DFT results

orthorhombic AlIn2Sb3 (Imm2, orthorhombic) was studied in HSE06, where its theoretical lowest direct bandgap equals 0.885 eV.
Within BEEF-vdW, the (100) facet of monoclinic Ag2Pt (P2/m, monoclinic) (20.8 Å film) is found to have an electron work function of 5.0 eV.
Within PBEsol, the (11-20) facet of rhombohedral Hg2Cd3S2Te3 (R3m, rhombohedral) (6.6 Å film) is found to have an E_vac − E_CBM of 4.2 eV.
TaNb2Rh3 (P4/mmm) was studied in HSEsol, where its mean density of states in a window of roughly ±0.4 eV centred on E_F equals 0.632 states/eV per atom.
Within HSE06, Ga substituting for Al (next to 2 Co, 2 Ni and 4 Pt) in CoPt3Ni2Al6 (C2/m) (1 in 12) (remark: not the ground state; doubtful: it includes the strain energy of another functional's geometry) is found to have an energy of substitution of 0.8 eV.
orthorhombic Al2SrS4 (Cccm, orthorhombic) was studied in evGW0@r2SCAN, where its theoretical bandgap energy equals 5.8 eV.
The (110) facet of cubic FeWV2 (Fm-3m, cubic) (10.4 Å film) was studied in r2SCAN (remark: doubtful), where its magnetic moment per atom equals 0.2 μ_B/atom.
Within r2SCAN, the (11-20) facet of trigonal InNbHfC (P-3m1, trigonal) (8.1 Å film) is found to have a ⟨d_NN⟩ of 2.364 Å, a slab thickness between the outermost nuclei of 6.548 Å and a shortest nearest-neighbor distance of 2.079 Å.
Within PBEsol, tetragonal Mn4YBaP4 (P4/mmm, tetragonal) is found to have a mean density of states in a window of roughly ±0.4 eV centred on E_F of 0.711 states/eV per atom, a degree of spin polarisation around E_F of -26.67 % and a maximum atom-resolved spin moment of 1.378 Bohr magnetons.
A neutral Li interstitial in LaHCl2 (P63/mmc) (32-atom cell) was studied in r2SCAN+D3(BJ), where its max. displacement of host atoms equals 0.267 Å.
Within r2SCAN, Al substituting for Sn in Cu10Sn3 (P63/m) (1 in 6) (remark: doubtful) is found to have a mean density of states in a window of roughly ±0.4 eV centred on E_F of 0.214 states/eV per atom.
The (010) facet of monoclinic Sn2ZnSr (P21/m, monoclinic) (13.5 Å film) was studied in HSE06, where its electron work function equals 3.8 eV.
Within vdW-DF2, a neutral gallium antisite on the vanadium site in tetragonal GaRh2V (I4/mmm, tetragonal) (32-atom cell, from the pure elements) (remark: doubtful: it includes the strain energy of another functional's geometry) is found to have a formation energy of 0.4 eV.
The (10-10) facet of trigonal PtCo4Ir (P-3m1, trigonal) (9.0 Å film) was studied in PBEsol, where its surface formation energy equals 2.6 J/m².
Within r2SCAN+D3(BJ), the (110) facet of tetragonal AlZnCuPd (P4mm, tetragonal) (8.6 Å film) is found to have an electron work function of 4.8 eV.
Within r2SCAN+SOC, a neutral Pd-on-Au antisite in Mg4Pd3Au (R-3m) (32-atom cell, from the pure elements) (remark: doubtful: it includes the strain energy of another functional's geometry) is found to have a formation energy of -0.2 eV.
tetragonal Cd5S2Se3 (I-4m2, tetragonal) was studied in r2SCAN+D3(BJ), where its cell volume per atom equals 27 A^3/atom.
A cadmium-on-aluminum substitution (next to 6 Pt and 6 W) in tetragonal AlPtW (I-4m2, tetragonal) (1 in 8) was studied in PBEsol, where its energy of substitution equals 1.9 eV.
The (100) facet of tetragonal Al3AsSb2 (I-4m2, tetragonal) (10.6 Å film) was studied in PET-OMAD-S (machine-learned potential), where its surface formation energy equals 0.6 J/m².
Within r2SCAN+D3(BJ)-ATM, the (11-20) surface of ScSH (P-6m2) (5.2 Å film) is found to have an E_vac − E_CBM of 3.7 eV.
Within r2SCAN+D3(BJ), a sheet of AlB7N4P4 (Cm) (2 layers) is found to have a ⟨d_NN⟩ of 1.617 Å, a thickness between the outermost atoms of 23.92 Å and an average interlayer distance d of 13.26 Å.
Within PET-MAD-S 1.6 (machine-learned potential), orthorhombic Ti2ZrNbAs2 (Cmcm, orthorhombic) is found to have a bulk modulus B_0 of 130 GPa.
Within PBEsol, double perovskite PtNiLa2O6 (remark: without LO-TO splitting) is found to have an ω_max(Γ) of 566 1/cm.
Within HSE06, the (10-10) facet of hexagonal CaSrGe (P-62m, hexagonal) (13.9 Å film) (remark: doubtful: it includes the strain energy of another functional's geometry) is found to have a surface formation energy of 0.7 J/m².